Simulation summary

crystal; theory; transition-state F–H bond length for the bond being broken [Å]; modulus of the imaginary harmonic frequency of the transition structure on a rigid slab [cm⁻¹]; net QTAIM charge on the adsorbate in the transition state [e]; change in forward activation energy on including zero-point energy [eV]
HF* → F* + H* on Al-terminated D0₂₃-ZrAl3(110); rev-vdW-DF2; 1.16; 743; -0.57; -0.13